Simulation summary

At the r2SCAN meta-GGA level, the (001) surface of SrTiN₂ in P4/nmm, tetragonal shows an Ead of C using r²SCAN of 3.16 eV.

At the r2SCAN meta-GGA level, the (001) surface of Mn3N in Pmma (slab: large) shows an Ead of C using r²SCAN of 1.34 eV, an Ead of O using r²SCAN of -1.33 eV and a carbon adsorption energy minus oxygen adsorption energy with the r2SCAN meta-GGA functional of 2.67 eV.

At the r2SCAN meta-GGA level, the (100) surface of Co₂₄Pt₅ in I-43m, cubic shows an Ead of C using r²SCAN of 2.14 eV, a ΔE_ads(CH₃) at the r²SCAN level of 0.02 eV and a difference in adsorption energy (C minus CH₃) at the r2SCAN level of 2.12 eV.

According to r2SCAN meta-GGA, the (110) surface of Mn₃B in P4₂/n, tetragonal (slab: large) has an Ead of C using r²SCAN of 1.75 eV, an Ead of O using r²SCAN of -0.98 eV and a carbon adsorption energy minus oxygen adsorption energy with the r2SCAN meta-GGA functional of 2.72 eV.

At the r2SCAN meta-GGA level, the (001) surface of MnCo2 in I4/mmm (slab: large) shows an Ead of C using r²SCAN of 1.38 eV, an Ead of O using r²SCAN of -1.33 eV and a carbon adsorption energy minus oxygen adsorption energy with the r2SCAN meta-GGA functional of 2.71 eV.

At the r2SCAN meta-GGA level, the (100) surface of rock salt hafnium monocarbide shows an Ead of C using r²SCAN of 2.61 eV.

At the r2SCAN meta-GGA level, the (110) surface of alpha-molybdenum disilicide (slab: large) shows an Ead of C using r²SCAN of 1.85 eV, an Ead of O using r²SCAN of -0.88 eV and a carbon adsorption energy minus oxygen adsorption energy with the r2SCAN meta-GGA functional of 2.73 eV.

At the r2SCAN meta-GGA level, the (0001) surface of Co₁₅Pt₅Cu₃Ga in P-3m1, trigonal (slab: large) shows an Ead of C using r²SCAN of 4.30 eV, a ΔE_ads(CH₃) at the r²SCAN level of 0.83 eV and a difference in adsorption energy (C minus CH₃) at the r2SCAN level of 3.47 eV.

According to r2SCAN meta-GGA, the (001) surface of TaMo₅HTe₈ in P-1, triclinic (slab: large) has an Ead of C using r²SCAN of 3.48 eV.

At the r2SCAN meta-GGA level, the (112) surface of MgFePd₂ in I4/mmm, tetragonal (slab: large) shows an Ead of C using r²SCAN of 2.99 eV, an Ead of O using r²SCAN of -0.62 eV and a carbon adsorption energy minus oxygen adsorption energy with the r2SCAN meta-GGA functional of 3.61 eV.

According to r2SCAN meta-GGA, WAlGe in P3₂12, trigonal (slab: large) has an Ead of C using r²SCAN of 1.69 eV.

According to r2SCAN meta-GGA, the (110) surface of Ru2VGe in Fm-3m (slab: large) has an Ead of C using r²SCAN of 1.80 eV, an Ead of O using r²SCAN of -0.95 eV and a carbon adsorption energy minus oxygen adsorption energy with the r2SCAN meta-GGA functional of 2.75 eV.

According to r2SCAN meta-GGA, the (001) surface of Mg₃Co₄GaSnGe₃ in P4/nmm, tetragonal (slab: large) has an Ead of C using r²SCAN of 2.31 eV, a ΔE_ads(CH₃) at the r²SCAN level of 0.59 eV and a difference in adsorption energy (C minus CH₃) at the r2SCAN level of 1.73 eV.

According to r2SCAN meta-GGA, the (111) surface of Rh₃Bi₁₄ in Fddd, orthorhombic has an Ead of C using r²SCAN of 3.45 eV.

According to r2SCAN meta-GGA, the (10-11) surface of Chevrel-phase YMo₆S₈ (slab: large) has an Ead of C using r²SCAN of 3.23 eV, an Ead of O using r²SCAN of 0.03 eV and a carbon adsorption energy minus oxygen adsorption energy with the r2SCAN meta-GGA functional of 3.20 eV.

According to r2SCAN meta-GGA, the (101) surface of B31 manganese phosphide (slab: large) has an Ead of C using r²SCAN of 3.92 eV, an Ead of O using r²SCAN of 0.50 eV and a carbon adsorption energy minus oxygen adsorption energy with the r2SCAN meta-GGA functional of 3.41 eV.

According to r2SCAN meta-GGA, the (001) surface of Cu2Sb-type manganese aluminum germanide (slab: large) has an Ead of C using r²SCAN of 3.08 eV, an Ead of O using r²SCAN of -0.01 eV and a carbon adsorption energy minus oxygen adsorption energy with the r2SCAN meta-GGA functional of 3.09 eV.

According to r2SCAN meta-GGA, the (001) surface of Co₃Zn₄ in I4/mmm, tetragonal (slab: large) has an Ead of C using r²SCAN of 2.44 eV, an Ead of O using r²SCAN of -0.52 eV and a carbon adsorption energy minus oxygen adsorption energy with the r2SCAN meta-GGA functional of 2.97 eV.

At the r2SCAN meta-GGA level, the (110) surface of beta-molybdenum digermanide (slab: large) shows an Ead of C using r²SCAN of 2.79 eV, an Ead of O using r²SCAN of -0.56 eV and a carbon adsorption energy minus oxygen adsorption energy with the r2SCAN meta-GGA functional of 3.34 eV.

At the r2SCAN meta-GGA level, the (001) surface of Pt₂SnTe₃ in C2/m, monoclinic (slab: large) shows an Ead of C using r²SCAN of 4.28 eV, a ΔE_ads(CH₃) at the r²SCAN level of 0.39 eV and a difference in adsorption energy (C minus CH₃) at the r2SCAN level of 3.89 eV.

At the r2SCAN meta-GGA level, the (0001) surface of Co₁₅Pt₅Cu₃Ge in P-3m1, trigonal (slab: large) shows an Ead of C using r²SCAN of 4.45 eV, a ΔE_ads(CH₃) at the r²SCAN level of 0.81 eV and a difference in adsorption energy (C minus CH₃) at the r2SCAN level of 3.63 eV.

At the r2SCAN meta-GGA level, Ti₂Ru₈AlSi₅ in P4/mmm, tetragonal (slab: large) (remark: +1.85 eV on another face) shows an Ead of C using r²SCAN of 2.08 eV.